First-principles data

## CaMg2ZnBi2N6 (space group P1)
WC results
remark: doubtful: it includes the strain energy of another functional's geometry
mixing enthalpy with respect to P1 CaMg3Bi2N6 and P1 CaZn3Bi2N6: 5.447 meV per atom